Calculated properties

formula	symmetry	system	theory	V/N [Å3/atom]
CaO5Yb4	#87	non-spin-polarized	DFT (r2SCAN)	13.6
FeMnSb	#216	-	DFT (r2SCAN)	18.1
LaCu2BS4	Ama2	-	DFT (r2SCAN)	17.9
rubidium monouranate (Rb2UO4)	#139	-	r2SCAN+U	19.0
F2GaHO	#9	-	DFT (r2SCAN)	9.2
CrFe2LiO4	#5	-	PBE0	9.3
BeGeLi2O4	#7	-	DFT (r2SCAN)	9.3
C2MgO6Tl2	#166	-	r2SCAN+rVV10	13.5